Compound, Space group, Functional, Hole self-trapping energy [eV], Depth of the self-trapped hole's level [eV]
NaLiTa2O6, R3, DFT (r2SCAN), 0.71, 2.01
NiRbCsF6, "F-43m, No. 216", DFT (r2SCAN), 0.75, 1.65